{"formula": "Ta4SiC2As", "sg": "P-6m2", "xc": "vdW-DF2", "volume per atom [Å³/atom]": 15}
{"formula": "ZrSn₄S₄Se₆", "sg": "#156", "xc": "r²SCAN+D3(BJ)", "remark": "without LO-TO splitting", "highest-frequency Γ mode without LO–TO splitting [cm-1]": 331}